Task: estimate the r2SCAN + T-matrix result for Zn on C's site in 4H-SiC (space group P63mc) (4H polytype, hexagonal (h) C site, charge -1, 1 unpaired electron) (remark: not checked against measurements; the defect's scattering is probably a little low; a weak resonance can come from the cell's size; leaves out scattering by the defect's spin or reorientation; rough, as its electronic state depends on the k-points).
Answer: ν_res for phonon scattering 3.9 THz

Q: What does PBE0-D3(BJ) give for the gas-phase reaction Ru(C6H6)(chd) → Ru(chd) + C6H6 (chd: 1,3-cyclohexadiene) (remark: not checked against measurements)?
A: The bond-breaking enthalpy at 298 K is 298.7 kJ mol⁻¹ and the ΔS_rxn at 298 K and 1 bar is 175 J/(mol K).

Q: What does PBEsol on HSE06 geometries give for the gallium-vacancy pair (Ga_Zn–V_Zn) in ZnO (zinc monoxide) (charge 0, spin 1/2, about C1 symmetry, nucleus: Zn with 4 O at 1.93 to 2.00 Å, 2.0 Å from the atom with the most spin) (remark: the isotropic part lacks core polarization)?
A: The ⁶⁷Zn isotropic hyperfine interaction A_iso is -13.5 MHz and the axial hyperfine parameter b(⁶⁷Zn) (where A∥ = a + 2b) is -1.94 MHz.

Q: What does optB88-vdW//rev-vdW-DF2 give for CCHCH2CHCCH2CH2CHO* on Ir(111) (remark: the same calculation in rev-vdW-DF2 missed its lab check)?
A: The E_f [CH4(g)/H2O(g)/H2(g) reference] is 6.66 eV.

Q: What does LAK with a full core hole on r2SCAN geometries give for an O atom (neighbours Ga at 1.87 Å (which has 4 O), Zn at 1.96 Å (4 O), Zn at 2.04 Å (4 O), In at 2.17 Å (5 O)) in amorphous indium gallium zinc oxide with an atomic ratio of In:Ga:Zn = 3:1:2 (defect-free, melt-quenched sample 1, broadened by 1 eV, energy scale aligned to the experimental peak of ZnO) (remark: such values missed their lab check; a learned potential made the glass)?
A: The O K-edge XANES onset energy at σ = 0.25 Mb is 532.35 eV, the centre of gravity of the oxygen K-edge X-ray absorption spectrum over 528–548 eV is 538.64 eV, the position of the 1st of 2 absorption peaks at the O K edge is 534.1 eV and the energy position of oxygen K-edge XANES peak 2 of 2 is 536.1 eV.

Task: estimate the r2SCAN+rVV10 result for SiH2(NEt2)2 adsorbed on hydroxylated monoclinic HfO2(-111), with 2.3 terminal OH and 2.3 bridging OH per nm² (non-dissociative adsorption, θ = 0.57 nm⁻²).
Answer: adsorbate net charge from Bader analysis 0.21 e and adsorption-induced vacuum level shift -0.34 eV

Task: estimate the r²SCAN result for monoclinic (P21/c) HfO2 with La on 6.25% of the cation sites and compensating vacancies on 1.56% of the O sites (clamped to the polar phase's (001) plane at -2% biaxial strain, in its own lowest orientation, one quasi-random Hf30La2O63 cell) (remark: not checked against measurements).
Answer: shortest axis of the pseudocubic unit cell 4.956 angstrom, intermediate axis length of the pseudocubic unit cell 5.175 angstrom and longest pseudocubic lattice constant 5.379 angstrom

Task: estimate the HSE06 result for wurtzite GaN with 8.33% Mg and 8.33% Zr on the cation sublattice (zero external stress, random alloy modelled by one Ga40Mg4Zr4N48 SQS) (remark: not checked against measurements).
Answer: open-circuit LA velocity along c, vL^D 7.63 km/s